DFT results

PdTi in P4/mmm, no. 123
functional: PBEsol
near-Fermi-level density of states (DOS, window half-width ≈ 0.2 eV): 1.162 states/eV per atom
mean carrier speed at the Fermi energy: 3.923 10⁵ m/s
isotropic shear modulus μ (Hill approximation): 66.40 GPa
modulus of elasticity (Hill average): 177.0 GPa
elastic stiffness coefficient c<sub>11</sub>: 270.2 GPa
elastic stiffness coefficient c<sub>12</sub>: 106.4 GPa

CaNiCl<sub>3</sub> in Pm-3m, no. 221
functional: WC
near-Fermi-level density of states (DOS, window half-width ≈ 0.2 eV): 0.284 states/eV per atom

Zr2AlN in P63/mmc
functional: r²SCAN
near-Fermi-level density of states (DOS, window half-width ≈ 0.2 eV): 0.367 states/eV per atom

HfRuPdSi2 in I-4m2, on the lattice of HfRuNiSi2
functional: revPBE
near-Fermi-level density of states (DOS, window half-width ≈ 0.2 eV): 0.379 states/eV per atom

NbRh3 in Pm-3m
functional: PBEsol
near-Fermi-level density of states (DOS, window half-width ≈ 0.2 eV): 0.551 states/eV per atom
mean carrier speed at the Fermi energy: 5.359 10⁵ m/s
isotropic shear modulus μ (Hill approximation): 164.7 GPa
modulus of elasticity (Hill average): 413.8 GPa
elastic stiffness coefficient c<sub>11</sub>: 444.9 GPa
elastic stiffness coefficient c<sub>12</sub>: 201.5 GPa

Heusler ScPd<sub>2</sub>Al, on the lattice of ScPd2Ga
functional: LDA
near-Fermi-level density of states (DOS, window half-width ≈ 0.2 eV): 0.466 states/eV per atom
mean carrier speed at the Fermi energy: 6.333 10⁵ m/s

TiCuAl in I4mm, no. 107
functional: PBEsol
near-Fermi-level density of states (DOS, window half-width ≈ 0.2 eV): 0.749 states/eV per atom
mean carrier speed at the Fermi energy: 2.956 10⁵ m/s
isotropic shear modulus μ (Hill approximation): 68.04 GPa
modulus of elasticity (Hill average): 174.3 GPa
Poisson's ratio (Voigt–Reuss–Hill average): 0.281
polycrystalline P-wave velocity: 6.411 km s⁻¹

TiZrN2 in P-6m2, on the lattice of HfZrN2
functional: PBEsol
near-Fermi-level density of states (DOS, window half-width ≈ 0.2 eV): 0.315 states/eV per atom
direction-averaged Drude plasma frequency: 4.078 eV
ab-plane unscreened plasma frequency: 3.144 eV
c-axis Drude plasma frequency: 5.489 eV
(ρλ)_avg over directions: 15.14 10⁻¹⁶ Ω m²
in-plane ρλ product: 25.38 10⁻¹⁶ Ω m²

NaNSe3 in R-3c
functional: PBEsol
near-Fermi-level density of states (DOS, window half-width ≈ 0.2 eV): 0.715 states/eV per atom

θ-tantalum(III) nitride, +4.5% uniaxial strain along [0001], other dimensions held
functional: r2SCAN+SOC
near-Fermi-level density of states (DOS, window half-width ≈ 0.2 eV): 0.019 states/eV per atom
strain energy: 53.84 meV/atom
uniaxial normal stress (compression negative): 34.12 GPa

dibarium nitride (Ba<sub>2</sub>N) in R-3m, no. 166, at 0.5 GPa
functional: PBE
near-Fermi-level density of states (DOS, window half-width ≈ 0.2 eV): 0.630 states/eV per atom
mean carrier speed at the Fermi energy: 2.817 10⁵ m/s

Cu2RhPt in I4/mmm, on the lattice of Ru2RhPt
functional: r²SCAN
near-Fermi-level density of states (DOS, window half-width ≈ 0.2 eV): 1.387 states/eV per atom
mean carrier speed at the Fermi energy: 2.745 10⁵ m/s
direction-averaged Drude plasma frequency: 5.210 eV
ab-plane unscreened plasma frequency: 5.601 eV
c-axis Drude plasma frequency: 4.324 eV
(ρλ)_avg over directions: 6.803 10⁻¹⁶ Ω m²

lanthanum monosulphide (LaS) in P6<sub>3</sub>/mmc, no. 194
functional: r²SCAN
remark: doubtful
near-Fermi-level density of states (DOS, window half-width ≈ 0.2 eV): 0.671 states/eV per atom

TaWMoC2 in R3m
functional: LDA
near-Fermi-level density of states (DOS, window half-width ≈ 0.2 eV): 0.526 states/eV per atom

TiNb<sub>2</sub>Ru<sub>3</sub> in P4/mmm, no. 123
functional: PBE
near-Fermi-level density of states (DOS, window half-width ≈ 0.2 eV): 0.972 states/eV per atom

B2 ruthenium monoaluminide in Pm-3m, no. 221, -1.5% biaxial strain in the (111) plane
functional: r²SCAN
near-Fermi-level density of states (DOS, window half-width ≈ 0.2 eV): 0.735 states/eV per atom
mean carrier speed at the Fermi energy: 5.912 10⁵ m/s
direction-averaged Drude plasma frequency: 8.181 eV
ab-plane unscreened plasma frequency: 8.250 eV
c-axis Drude plasma frequency: 8.040 eV
(ρλ)_avg over directions: 5.485 10⁻¹⁶ Ω m²

sodium auride (NaAu) in Fd-3m, no. 227, on the lattice of NaIn
functional: AM05+SOC
near-Fermi-level density of states (DOS, window half-width ≈ 0.2 eV): 0.357 states/eV per atom
mean carrier speed at the Fermi energy: 6.160 10⁵ m/s

rock-salt TiC in Fm-3m
functional: PBE
near-Fermi-level density of states (DOS, window half-width ≈ 0.2 eV): 0.150 states/eV per atom
mean carrier speed at the Fermi energy: 5.697 10⁵ m/s

PbGe in F-43m, no. 216
functional: PBEsol
near-Fermi-level density of states (DOS, window half-width ≈ 0.2 eV): 0.170 states/eV per atom
mean carrier speed at the Fermi energy: 8.319 10⁵ m/s
isotropic shear modulus μ (Hill approximation): 17.74 GPa
modulus of elasticity (Hill average): 46.62 GPa
elastic stiffness coefficient c<sub>11</sub>: 58.91 GPa
elastic stiffness coefficient c<sub>12</sub>: 33.20 GPa

Ca<sub>2</sub>Pd<sub>2</sub>Ag in Immm, no. 71
functional: LDA
near-Fermi-level density of states (DOS, window half-width ≈ 0.2 eV): 0.327 states/eV per atom

NbTa<sub>2</sub>CN<sub>2</sub> in P-6m2, no. 187
functional: PBE
near-Fermi-level density of states (DOS, window half-width ≈ 0.2 eV): 0.410 states/eV per atom

TiMo in Cmme, no. 67
functional: PBE
near-Fermi-level density of states (DOS, window half-width ≈ 0.2 eV): 1.428 states/eV per atom
mean carrier speed at the Fermi energy: 2.865 10⁵ m/s

tetragonal diplatinum silicide, +2.25% uniaxial strain along [100]
functional: r²SCAN
near-Fermi-level density of states (DOS, window half-width ≈ 0.2 eV): 0.249 states/eV per atom
mean carrier speed at the Fermi energy: 10.54 10⁵ m/s
direction-averaged Drude plasma frequency: 7.319 eV
(ρλ)_avg over directions: 10.87 10⁻¹⁶ Ω m²
strain energy: 4.326 meV/atom
uniaxial normal stress (compression negative): 3.780 GPa

AuCd in P6<sub>3</sub>/mmc, no. 194, on the lattice of AuSn
functional: r²SCAN
near-Fermi-level density of states (DOS, window half-width ≈ 0.2 eV): 0.260 states/eV per atom
mean carrier speed at the Fermi energy: 11.43 10⁵ m/s

rock-salt TiN in Fm-3m, -1% uniaxial strain along [111]
functional: PBEsol
near-Fermi-level density of states (DOS, window half-width ≈ 0.2 eV): 0.402 states/eV per atom
mean carrier speed at the Fermi energy: 7.312 10⁵ m/s
direction-averaged Drude plasma frequency: 7.966 eV
ab-plane unscreened plasma frequency: 7.934 eV
c-axis Drude plasma frequency: 8.031 eV
(ρλ)_avg over directions: 5.895 10⁻¹⁶ Ω m²
measured: unstrained TiN (Fm-3m): plasma energy = 7 eV

fluorite-type lutetium dihydride in Fm-3m, no. 225
functional: r2SCAN+SOC
near-Fermi-level density of states (DOS, window half-width ≈ 0.2 eV): 0.179 states/eV per atom
mean carrier speed at the Fermi energy: 7.722 10⁵ m/s
direction-averaged Drude plasma frequency: 5.312 eV
(ρλ)_avg over directions: 13.73 10⁻¹⁶ Ω m²

Pt2Al3 in P-3m1, +3% biaxial strain in the (0001) plane
functional: r²SCAN
near-Fermi-level density of states (DOS, window half-width ≈ 0.2 eV): 0.178 states/eV per atom
direction-averaged Drude plasma frequency: 5.547 eV
ab-plane unscreened plasma frequency: 6.030 eV
(ρλ)_avg over directions: 16.65 10⁻¹⁶ Ω m²
in-plane ρλ product: 14.09 10⁻¹⁶ Ω m²
ρ<sub>0λ</sub> along c: 26.14 10⁻¹⁶ Ω m²

NiCuAl in I4mm, no. 107
functional: PBE
near-Fermi-level density of states (DOS, window half-width ≈ 0.2 eV): 0.446 states/eV per atom
mean carrier speed at the Fermi energy: 6.598 10⁵ m/s

ordered Hf<sub>0.5</sub>Zr<sub>0.5</sub>N in P4/nmm, no. 129
functional: PBE
near-Fermi-level density of states (DOS, window half-width ≈ 0.2 eV): 0.308 states/eV per atom

copper (Cu), -1.6% biaxial strain in the (001) plane
functional: r²SCAN
near-Fermi-level density of states (DOS, window half-width ≈ 0.2 eV): 0.284 states/eV per atom
mean carrier speed at the Fermi energy: 11.44 10⁵ m/s
direction-averaged Drude plasma frequency: 9.311 eV
ab-plane unscreened plasma frequency: 9.297 eV
c-axis Drude plasma frequency: 9.338 eV
(ρλ)_avg over directions: 6.513 10⁻¹⁶ Ω m²
measured: unstrained Cu (Fm-3m): plasma energy = 9.04 eV (unscreened Drude value), plasma energy = 9 eV (approximate, Drude plasma energy)

LiAg in Pm-3m, no. 221, on the lattice of ScAg
functional: PBE+SOC
near-Fermi-level density of states (DOS, window half-width ≈ 0.2 eV): 0.306 states/eV per atom

TaTiMo<sub>2</sub> in P2/m, no. 10, on the lattice of TaWMo2
functional: PBEsol
near-Fermi-level density of states (DOS, window half-width ≈ 0.2 eV): 1.182 states/eV per atom
mean carrier speed at the Fermi energy: 3.749 10⁵ m/s
direction-averaged Drude plasma frequency: 6.707 eV
(ρλ)_avg over directions: 5.811 10⁻¹⁶ Ω m²